DFT results

1. BaMg₂AgGa (No. 107), neutral Ag on the Ga site (Ag_Ga), supercell of 25 atoms: WC N(E) within ~0.4 eV of EF 0.647 states/eV per atom
2. MoReS4 (Pm), sheet, 1 layer: rev-vdW-DF2 reciprocal of the direction-averaged inverse hole effective mass 1.000 m_e
3. NaTl2AlF6 (Fm-3m), Zn substituting for Tl, 1 in 8: DD-RSH-CAM calculated ε(lowest unoccupied) − ε(highest occupied) 3.604 eV, net μ_spin per cell 1 μ_B, maximum spin magnetic moment on a single atom 0.336 μ_B
4. RuTlF₆(112̄0) surface (No. 166), t_film = 11.6 Å: DFT-r2SCAN magnetic moment 0.4 Bohr magnetons per atom
5. Ca₂Pt₃CuGa₄ (No. 115), Au on the Cu site (Au_Cu), 1-in-4 replacement: DFT-HSE06 N(E) within ~0.4 eV of EF 0.373 states/eV per atom
6. CaAu₂GaAl(100) surface (No. 119), t_film = 6.2 Å: DFT-r2SCAN E_vac − EF 3.8 eV
7. Y₆FeSn₂ (No. 189): PBEsol+DMFT calculated energy gap 0.0 eV
8. Sr₄SnO₆ (No. 167): optPBE-vdW E_f -2.7 eV atom⁻¹
9. RuIr₃ (No. 194), Cr on the Ru site (Cr_Ru), 1-in-6 replacement: r2SCAN+rVV10 (remark: doubtful: a missing or small moment may come from starting with too little spin, or none) ΔE_sub -0.7 eV
10. BiSb₃Se₄Te₂ (No. 8): PET-MAD-S 1.6+D3(BJ) (machine-learned potential) E_f -0.2 eV atom⁻¹
11. Ti₂TaSb(110) surface (No. 123), t_film = 4.9 Å: DFT-r2SCAN E_vac − EF 4.3 eV
12. LaScNi₁₀ (No. 47), neutral Ni vacancy (V_Ni) (site 1 of 5), pure-element reservoirs, 24-atom supercell: DFT-r2SCAN defect formation energy 1.7 eV
13. K₂MnI₂Cl₄ (No. 139): DFT-r2SCAN magnetic moment 0.3 Bohr magnetons per atom
14. VMo4GeSi2 (C2/c), Zn substituting for Ge, 1 in 4: MACE-MPA-0 (machine-learned potential) ΔE_sub -0.2 eV
15. AsP₂S₆ (No. 162): PBEsol+D3(BJ) volume per atom 17 Å³/atom
16. V₂Fe₅ (No. 139): DFT-PBEsol N(E) within ~0.4 eV of EF 0.824 states/eV per atom, spin polarization near EF 26.87 %, maximum spin magnetic moment on a single atom 2.453 μ_B